Calculated properties

Crystal	System	Theory	Remark	Zero-point correction to the reaction energy (to the separated products) [eV]
Ge(001)-(2×1):H surface, apart from the reacting sites	reaction GeCl3* + H* → GeCl2* + HCl(g) (elimination from an adsorbed fragment; the group's Cl leaves with the other site's H) at neighbouring atoms of two dimers in one row (Ge-GeCl3 and Ge-H), slab model with a 2.56 nm² lateral cell	r2SCAN+rVV10	the path's product lies well above the lowest	-0.08